[DFT (r2SCAN)] trigonal PtZnF6 (space group #163): shear modulus = 28.0 GPa, Young's modulus = 71.3 GPa, Poisson ratio = 0.27, density = 6.41 g/cm³, hydrostatic bulk modulus = 50.5 GPa, universal anisotropy index = 0.72 [experiment: PtZnF6 (LiSbF6 type, R-3): density = 6.31 g/cm³ (powder)]
[DFT (r2SCAN)] monoclinic GeTe2O6 (space group #15): shear modulus = 10.2 GPa, Young's modulus = 24.4 GPa, Poisson ratio = 0.19, density = 3.70 g/cm³, hydrostatic bulk modulus = 4.9 GPa, universal anisotropy index = 15
[r2SCAN shifted to the HSE06 gap] orthorhombic ZnTeO3 (space group #62): onset of direct absorption at 1 per μm = 4.84 eV, calculated onset above band gap = 0.21 eV, onset of direct absorption at 10 per μm = 5.10 eV, direct absorption at 589 nm = 0.00 per μm, efficiency of an ideal solar cell 0.5 μm thick by direct absorption = 0.0 %
[r2SCAN+rVV10] tetragonal Am5NaSe8 (space group #82): field gradient Vzz (Na) = 0.54 ×10²¹ V/m², field gradient's asymmetry (Na) = 0.00, quadrupole coupling size (Na) = 1.36 MHz, highest NQR line (Na) = 0.681 MHz
[DFT (r2SCAN)] Rh2ZrIn (space group I4/mmm): formation energy = -0.85 eV per atom
[DFT (r2SCAN)] tetragonal RhNi12Co3 (space group #123): states at the Fermi level = 1.03 per eV per atom
[r2SCAN+rVV10] monoclinic TcOCl2 (space group #12): states at the Fermi level per eV per atom of its element (Tc 4d) = 1.02, states at the Fermi level per eV per atom of its element (O 2p) = 0.34, states at the Fermi level per eV per atom of its element (Cl 3p) = 0.091
[DFT (r2SCAN)] monoclinic Pt7Ni5 (space group #6): mean Bader basin volume (Ni) = 10.4 Å³, mean Bader basin volume (Pt) = 16.0 Å³
[r2SCAN+rVV10 shifted to the HSE06 gap] triclinic IrCsHBr6 (space group #1): calculated onset above band gap = 0.00 eV, onset of direct absorption at 10 per μm = 0.99 eV, direct absorption at 589 nm = 13 per μm, efficiency of an ideal solar cell 0.5 μm thick by direct absorption = 31.0 %
[DFT (r2SCAN)] orthorhombic Ga6Pt5Ca3 (space group #59): volume = 18.1 Å³ per atom
[r2SCAN shifted to the HSE06 gap] triclinic PdFr4Si2O7 (space group #2): refractive index at long wavelengths = 1.73, electronic permittivity = 2.99, refractive index at 589 nm = 1.76, birefringence at long wavelengths = 0.105, birefringence at 589 nm = 0.121, Abbe number = 39
[DFT (r2SCAN)] CaY5Ag6 (space group Cmmm): formation energy = -0.32 eV per atom